{"formula": "cesium nickel sulfide (Cs2Ni3S4)", "sg": "P63/mmc, no. 194", "case": "Br substituting for S (site 1 of 2), 1 in 16", "xc": "r2SCAN", "substitution energy [eV]": 0.85}
{"formula": "Li-Zr-Rh-Pb compound LiZrRhPb", "sg": "F-43m, no. 216", "xc": "HSE06", "calculated smallest direct gap [eV]": 2.207}
{"formula": "MnAsS4", "case": "neutral antisite S on the As sublattice in a sheet, 36-atom cell, from the pure elements", "xc": "LDA", "remark": "doubtful: it includes the strain energy of another functional's geometry", "formation energy [eV]": 0.79}
{"formula": "Pt3Se4Te2", "sg": "R3, no. 146", "case": "As substituting for Te (site 2 of 2), 1 in 8", "xc": "PET-MAD-S 1.6 (machine-learned potential)", "remark": "doubtful: it includes the strain energy of another functional's geometry", "substitution energy [eV]": 0.25}
{"formula": "Ni-Cu-Al compound Ni2CuAl", "sg": "I-4m2, no. 119", "xc": "MGGAC", "density of states within about 0.2 eV of the Fermi level [states/eV per atom]": 0.474, "mean Fermi velocity [10⁵ m/s]": 5.177}
{"formula": "hafnium titanium vanadium oxide (HfTi2VO8)", "sg": "Cm, no. 8", "case": "neutral O monovacancy (site 3 of 8), 36-atom cell, from the pure elements", "xc": "r2SCAN+D3(BJ)", "remark": "doubtful: it includes the strain energy of another functional's geometry", "formation energy [eV]": 4.99}
{"formula": "cadmium zinc sulfide (CdZnS2)", "case": "thin (110)-oriented layer, about 10 Å thick ({21-30} on the underlying hexagonal axes), with O for the outermost S", "xc": "HSE06", "calculated smallest direct gap [eV]": 3.050}
{"formula": "V3Mo2Rh", "sg": "P4/mmm", "case": "(110) surface, 4.3 Å film", "xc": "r2SCAN+SOC", "density of states within about 0.2 eV of the Fermi level [states/eV per atom]": 1.241}
{"formula": "tantalum titanium vanadium carbide (Ta3TiVC5)", "sg": "R3m, no. 160", "xc": "HSE03", "density of states within about 0.4 eV of the Fermi level [states/eV per atom]": 0.289}
{"formula": "Sr-Al compound SrAl", "sg": "R-3m, no. 166", "case": "(11-20) facet, 4.5 Å film", "xc": "PBEsol", "work function [eV]": 2.96}
{"formula": "CaPdSeO6", "sg": "P312, no. 149", "case": "(11-20) facet, 7.5 Å film", "xc": "PBEsol", "electron affinity [eV]": 6.03}
{"formula": "RbMgCrBr6", "sg": "P312", "xc": "PBEsol", "shear modulus (Hill average) [GPa]": 7.23, "Young's modulus (Hill average) [GPa]": 18.85, "elastic constant C11 [GPa]": 34.33, "elastic constant C12 [GPa]": 13.51, "elastic constant C13 [GPa]": 10.12, "elastic constant C33 [GPa]": 17.29}
{"formula": "TaWS2Se2", "sg": "R3m, no. 160", "case": "Te substituting for Se (next to 3 W), 1 in 8", "xc": "r2SCAN", "remark": "doubtful: the average over energy may be far from the value at the Fermi level itself, and can even change the other way", "density of states within about 0.4 eV of the Fermi level [states/eV per atom]": 0.336}
{"formula": "zirconium aluminum nitride (Zr5Al3N)", "sg": "P63/mcm, no. 193", "case": "Ga substituting for Al, 1 in 12", "xc": "r2SCAN-L", "remark": "doubtful: it includes the strain energy of another functional's geometry", "substitution energy [eV]": -0.38}
{"formula": "palladium chromium oxide (PdCrO4)", "sg": "I41md, no. 109", "case": "Mo substituting for Cr, 1 in 4", "xc": "HSE06", "density of states within about 0.4 eV of the Fermi level [states/eV per atom]": 0.050, "spin polarisation near the Fermi level [%]": 82.46, "net spin moment of the cell [μB]": 8, "largest spin moment on one atom [μB]": 2.501}
{"formula": "hafnium titanium nitride (Hf6TiN7)", "sg": "R-3, no. 148", "case": "neutral antisite Ti on the Hf sublattice, 28-atom cell", "xc": "HSE06", "density of states within about 0.4 eV of the Fermi level [states/eV per atom]": 0.297}
{"formula": "Mg-La-Sc-Pd compound MgLaSc2Pd4", "sg": "R-3m, no. 166", "case": "Ta substituting for Sc, 1 in 8", "xc": "MS1", "remark": "doubtful: it includes the strain energy of another functional's geometry", "substitution energy [eV]": 1.76}
{"formula": "In5NP4", "sg": "R3m, no. 160", "case": "(11-20) facet, 8.1 Å film", "xc": "HISS", "calculated smallest direct gap [eV]": 1.856}
{"formula": "Ca-Mg-Rh compound CaMg8Rh4", "sg": "C2/m, no. 12", "case": "neutral Rh monovacancy, 26-atom cell, from the pure elements", "xc": "r2SCAN+D3(BJ)", "remark": "doubtful: it includes the strain energy of another functional's geometry", "formation energy [eV]": 2.11}
{"formula": "CaOBr", "case": "nanosheet", "xc": "HISS", "electron affinity [eV]": 3.11}
{"formula": "ruthenium chromium phosphide (RuCrP2)", "sg": "Pmc21, no. 26", "xc": "HSE06", "density of states within about 0.2 eV of the Fermi level [states/eV per atom]": 0.390}
{"formula": "Ir-Pd-Al compound IrPd3Al4", "sg": "R3, no. 146", "case": "In substituting for Al (next to 6 Al, 2 Ir and 5 Pd), 1 in 16", "xc": "HSE06", "substitution energy [eV]": 1.35}
{"formula": "molybdenum palladium nitride (Mo3Pd2N)", "sg": "P4132, no. 213", "case": "(001) facet, 10.2 Å film", "xc": "r2SCAN+SOC", "density of states within about 0.2 eV of the Fermi level [states/eV per atom]": 0.603}
{"formula": "Cs-K-Mg-Pb compound CsKMgPb", "sg": "Ama2, no. 40", "case": "Na substituting for K, 1 in 8", "xc": "PBEsol", "density of states within about 0.4 eV of the Fermi level [states/eV per atom]": 0.533}
{"formula": "Pb4AsI5", "sg": "C2/m, no. 12", "case": "(010) facet, 8.9 Å film", "xc": "HSE06", "calculated band gap [eV]": 1.93}
{"formula": "Hf3Zr9Mo3C13F2", "sg": "P1, no. 1", "case": "close pair", "xc": "HSE06", "remark": "doubtful: it includes the strain energy of another functional's geometry", "interaction energy of the pair (negative for attraction) [eV]": 1.693}
{"formula": "wurtzite-stannite Cu2HgSiS4", "case": "Cr substituting for Si, 1 in 4", "xc": "r2SCAN", "net spin moment of the cell [μB]": 2, "largest spin moment on one atom [μB]": 2.222}
{"formula": "Cd4ZnS4Te", "sg": "Cm", "xc": "HISS", "remark": "doubtful", "calculated widest gap near the Fermi level [eV]": 0.860}
{"formula": "Mg-Rh-Bi compound Mg3Rh3Bi", "sg": "R-3m, no. 166", "case": "neutral antisite Bi on the Mg sublattice, 28-atom cell", "xc": "r2SCAN", "mean outward shift of the defect site's first shell of neighbours [Å]": 0.018, "largest shift of a host atom [Å]": 0.167}
{"formula": "Ba4NiSbO8", "sg": "Cmmm, no. 65", "xc": "r2SCAN", "largest spin moment on one atom [μB]": 1.011}
{"formula": "MAX-phase Ta2GaC", "xc": "vdW-DF3-opt1", "density of states within about 0.4 eV of the Fermi level [states/eV per atom]": 0.360}
{"formula": "PdSe6I2", "sg": "P-1, no. 2", "case": "nanosheet, 2 layers", "xc": "LDA", "electron affinity [eV]": 4.68}